Simulation summary

We ran r2SCAN+rVV10 on the reaction Si-C + NH3 → Si-NH2 + H-C of one molecule with one Si-C bond in hydrogenated amorphous silicon carbonitride (SiCN:H) with 39% H (modelled as Si36N22C28H54) (at one 1.9 Å bond picked as typical, with the attacked Si bonded to 1 N and 3 C, and the leaving C to 1 H and 3 Si at angles of 104°, 110° and 121° to the bond) (remark: the glass is a bond-switching model) and found that its zero-point vibrational energy correction for the pre-reactive complex with respect to the separated molecule and glass is 0.14 eV, its change in zero-point energy from the isolated gas molecule and empty glass to the transition state is -0.05 eV and its ZPVE contribution to the reaction energy ΔEr (w.r.t. the gas-phase reactant and guest-free glass) is 0.08 eV.
When the reaction Si-O + NH3 → Si-NH2 + H-O of one molecule with one Si-O bond in SiO2 (amorphous, ordinary density, from bond switching) (a single typical 1.61 Å bond between the attacked Si (bound to 4 O) and the leaving O (bound to 2 Si, bond angle 146°)) is calculated with r2SCAN+rVV10 (remark: the glass is a bond-switching model; other bonds change too), the zero-point vibrational energy correction for the pre-reactive complex with respect to the separated molecule and glass is 0.17 eV and the ZPVE contribution to the reaction energy ΔEr (w.r.t. the gas-phase reactant and guest-free glass) is 0.13 eV.
We ran r2SCAN+rVV10 on the reaction Si-C + H2 → Si-H + H-C of one molecule with one Si-C bond in amorphous Si40C44H60 (SiC:H, [H] = 42 at.%) (at one 1.94 Å bond picked for a low transition state, with the attacked Si bonded to 3 C and 1 Si, and the leaving C to 1 H and 3 Si at angles of 105°, 111° and 112° to the bond) (remark: the glass is a bond-switching model) and found that its zero-point vibrational energy correction for the pre-reactive complex with respect to the separated molecule and glass is 0.14 eV and its ZPVE contribution to the reaction energy ΔEr (w.r.t. the gas-phase reactant and guest-free glass) is 0.29 eV.
When the reaction Si-CH3 + H2 → Si-H + CH4 of one molecule with one Si-CH3 bond in organosilicate glass (SiCOH) in porous form (methyl:Si = 2:3, cell formula Si27C18O45H54) (one bond chosen for a low TS, 1.84 Å long, coordination 3 O + 1 C at the attacked Si and 3 H + 1 Si at the leaving C, angles to the bond at that C 109°, 111°, 112°) is calculated with r2SCAN+rVV10 (remark: the glass is a bond-switching model), the zero-point vibrational energy correction for the pre-reactive complex with respect to the separated molecule and glass is 0.03 eV and the zero-point energy correction to the energy of reaction (from the gas-phase molecule and the empty glass, with the by-product released as free gas) is 0.18 eV.
We ran r2SCAN+rVV10 on the reaction Si-N + H2 → Si-H + H-N of one molecule with one Si-N bond in Si44N62H26 supercell representing amorphous SiN:H with 20 at% H (single typical site: bond length 1.71 Å, Si under attack with 4 N neighbors, departing N with 3 Si neighbors and angles to the bond of 111° and 131°) (remark: the glass is a bond-switching model) and found that its zero-point vibrational energy correction for the pre-reactive complex with respect to the separated molecule and glass is 0.14 eV.
When the reaction Si-C + H2 → Si-H + H-C of one molecule with one Si-C bond in amorphous organosilica (SiCOH) with a quarter of its siloxane linkages replaced by Si-CH2-Si (represented by Si32C16O48H32) (for one representative 1.87 Å Si–C bond, attacked Si coordinated by 1 O and 3 C, leaving C by 2 H and 2 Si, at 109°, 110° and 116° to the breaking bond) is calculated with r2SCAN+rVV10 (remark: the glass is a bond-switching model), the zero-point vibrational energy correction for the pre-reactive complex with respect to the separated molecule and glass is 0.06 eV and the ZPVE contribution to the reaction energy ΔEr (w.r.t. the gas-phase reactant and guest-free glass) is 0.25 eV.